Computed values

Compound	Space group	System	Method	Remark	Result
oxidation by aqueous H2O2 of the Si–Si bond in silicon modeled as a SiH2(SiH3)–SiH3 cluster	-	6 further explicit waters, etchant at 1 mol/L, multistep oxidation	ωB97M-V/SMD//B3LYP-D4	this method missed its lab check	in vacuo electronic energy contribution to the free energy of activation at 25 °C 75.8 kJ/mol; implicit solvation term in ΔG‡ (25 °C) -6.5 kJ/mol; zero-point correction to the Gibbs free energy barrier at 25 °C 0.3 kJ/mol; thermal enthalpy contribution to the Gibbs free energy of activation at 25 °C -1.5 kJ/mol; −TΔ‡S (25 °C) 55.2 kJ/mol
MgZnO2	Pmc21	Ru on Zn's site, an ordered alloy	G0W0 from r²SCAN + r²SCAN relaxation energies	less sure for a partly filled d or f shell; the host's gap may be too narrow; not converged with the cell's size; not checked against measurements	(+2/+1) charge transition level above the VBM 2.36 eV
HfZrO4	Pc	Ga on Hf's site next to Ti on Hf's site, an ordered alloy, in its lowest form at each charge	r2SCAN	the pair may not be bound; the supercell may bias an open shell's anisotropy; not checked against measurements	dE_f/dε_∥ ((001) biaxial strain, tension positive, charge state -3, E_F = E_VBM) -57 meV/%; strain sensitivity of the charged-state formation energy at the VBM, q = -3, uniaxial tensile stress along [100], signed per unit tensile strain 28 meV/%
GaN	-	Co substituting for Ga (CoGa), charge +1, spin 5/2, about C3v symmetry, nucleus: Co with 4 N at 1.90 to 1.91 Å, part of the defect and with the most spin	r²SCAN on HSE06 geometries	transition-metal guests' couplings missed their lab check; the orbital term is left out, and may be large; in a test radical the isotropic part was over 25% off the all-electron value	⁵⁹Co isotropic hyperfine parameter a -105 MHz; b(⁵⁹Co) (defined by A_∥ = a + 2b) 0.67 MHz
amorphous oxide with a metal composition of In:Ga:Zn = 2:1:2	-	O atom (bonded to 1 In and 2 Ga; 3.56 Å from the defect) at interstitial H (charge -1; as H on metal; nearest metals Ga at 1.7 Å, In at 1.8 Å, Zn at 3.0 Å, In at 3.0 Å and Zn at 3.1 Å)	r2SCAN	such values missed their lab check; a learned potential made the glass; usually not the lowest form at this charge; includes a lasting rearrangement of the glass	¹⁷O quadrupole coupling constant (C_Q) 5.48 MHz; quadrupole asymmetry parameter η 0.17
amorphous In-Ga-Zn oxide (In:Ga:Zn = 3:2:1)	-	O atom (bonded to 3 In; 3.52 Å from the defect) at interstitial H (charge -1; as H on metal; nearest metals In at 1.8 Å, Zn at 2.1 Å, Ga at 2.7 Å, Zn at 3.1 Å and Ga at 3.5 Å)	r2SCAN	not checked against measurements; a learned potential made the glass; usually not the lowest form at this charge; without the cell's charged background, about 0.2 eV higher per unit of positive charge; with the core hole its sign may differ	O 1s binding energy shift in the initial-state approximation, relative to the O mean in the pristine film -0.53 eV; initial-state chemical shift of the O 1s XPS binding energy from the same atom's defect-free value -0.17 eV
hydroxylated α-cristobalite SiO2(101) (single silanols, 4.9 OH/nm²)	-	C atom (in a molecule with no bond to the surface; bonded to 2 H, N and C; one of 2 alike) of intact adsorbed HNEt2, coverage 0.61 per nm²	HSE06 ΔSCF on r²SCAN+rVV10 geometries	its lab check passed, but had no case like this; at best metastable, as a reacted form is lower	C 1s core-level binding energy (CLBE, from the surface's pre-adsorption vacuum level, aligned to one measured peak) 291.46 eV
pristine Al(111)	-	ordered monolayer of the phosphonic acid C18H39O3P (R-PO(OH)2 → RPO3H* + ½ H2, R = octadecyl), 3.63 molecules per nm², 1 per cell	BEEF-vdW on rev-vdW-DF2 geometries	this kind of calculation missed its lab check; such changes were mostly too negative; a thicker slab binds a little more weakly	change in work function after coating (Δφ) -1.61 eV
amorphous Zr2Al2O7	-	reaction Al-O + HCl → Al-Cl + H-O of one molecule with one Al-O bond, at one 2.08 Å bond picked as typical, with the attacked Al bonded to 5 O, and the leaving O to 2 Al and 2 Zr at angles of 91°, 94° and 109° to the bond	r²SCAN+rVV10	a learned potential made the glass; other bonds change too; the molecule falls apart with no barrier	change in zero-point energy on reaction (from the free molecule and the empty glass) 0.18 eV
bare monoclinic HfO2(001)	-	surface Hf atom (bonded to 4 O, and to O of the adsorbate; 0.8 Å below the adsorbate-free surface's top heavy atom) beside intact adsorbed CO, coverage 0.95 per nm²	r²SCAN on r²SCAN+rVV10 geometries	the surface is metastable, as it has a lower form; a bond of the surface opens	initial-state Bader charge of Hf (no core hole) 2.56 e; net Bader charge of the core-ionized hafnium atom, core-hole charge included 2.70 e
gas-phase dissociation ScCp2Br⁻ → ScCpBr⁻ + Cp	-	-	ωB97M-V//ωB97X-D3(BJ)	not checked against measurements; a ground state's spin is unsure	dissociation energy D_0 4.44 eV
AlH3F* → AlH3* + F* on Al/Ru-terminated RuAl(110)	-	-	rev-vdW-DF2	this method puts whole depositions too far uphill	reaction energy relative to isolated adsorbed species, without coadsorbate interactions 0.53 eV
hydrogenated amorphous silicon carbide (SiC:H) with 42% H (modelled as Si40C44H60)	-	reaction Si-CH3 + HBr → Si-Br + CH4 of one molecule with one Si-CH3 bond, at one 1.89 Å bond picked as typical, with the attacked Si bonded to 4 C, and the leaving C to 3 H and 1 Si at angles of 111°, 111° and 112° to the bond	PBE0-D3(BJ) on r²SCAN+rVV10 geometries	the same calculation in r2SCAN+rVV10 missed its lab check on reaction energies; the glass is a bond-switching model	reaction energy ΔE (from the isolated molecule and bare glass, byproduct released as gas, negative if favorable) -1.35 eV
hexagonal La2O3	#164	Zn interstitial defect (Zn(i))	r²SCAN with HSE06 band edges	r2SCAN misplaces the host's 4f levels; a lower state may be missing; the host's gap may be too narrow	(−3/−4) charge transition level below the CBM 0.42 eV
amorphous organosilicate dielectric (SiCOH) with a CH2 bridge fraction of 0.25 (model composition Si32C16O48H32)	-	reaction Si-O + CH3OH → Si-OCH3 + H-O of one molecule with one Si-O bond, at one 1.62 Å bond picked as typical, with the attacked Si bonded to 4 O, and the leaving O to 2 Si at an angle of 128° to the bond, with the molecule beside it, before it reacts	r²SCAN+rVV10	the glass is a bond-switching model	Si···O separation of the attacked centre and the leaving atom 1.62 Å; Si···O separation of the attacked centre and the guest molecule's O 6.03 Å; separation between the incoming molecule's O and the transferred H 0.97 Å; internuclear distance r from the migrating H to the leaving-group O 6.21 Å
AlN	-	Zr–Zr complex (ZrAl–ZrAl), in its lowest form at each charge	HSE06	the spin is unsure; its two charges lie on unlike sites or axes; not checked against measurements	(+1/0) charge transition level above the VBM at -1.5% hydrostatic volume change 4.018 eV; (+1/0) charge transition level above the VBM at +1.5% hydrostatic volume change 4.032 eV; Fermi level above E_V at which the stable charge state changes between +1 and 0, with -2% biaxial strain in the (001) plane 4.514 eV; Fermi level above E_V at which the stable charge state changes between +1 and 0, with +2% biaxial strain in the (001) plane 3.626 eV; defect level E(+1/0) − E_v in the most stable orientation, uniaxially stressed along [100] to -1% strain 4.137 eV; defect level E(+1/0) − E_v in the most stable orientation, uniaxially stressed along [100] to +1% strain 3.955 eV